Computed values

Calculations on hydroxylated α-Al2O3(0001) with 15.3 × 10¹⁴ bridging OH cm⁻², after replacing 5.1 × 10¹⁴ OH cm⁻² by Br (1.37 nm² cell) with HSE06//r2SCAN+rVV10 (remark: a rebuilt layer, which a real surface needn't reach) yield a lowest unoccupied eigenvalue of the upper half of the slab, aligned to the vacuum level of -2.05 eV.
Calculations on restructured a-Si3N4 with NH2 and NH groups after adsorption of 5.2 HF molecules per nm² (1.16 nm² cell) with r2SCAN+rVV10 (remark: a rebuilt layer, which a real surface needn't reach; one patch of a glass that a learned potential made; the starting surface has a lower form) yield a lowest unoccupied eigenvalue of the upper half of the slab, aligned to the vacuum level of -1.12 eV.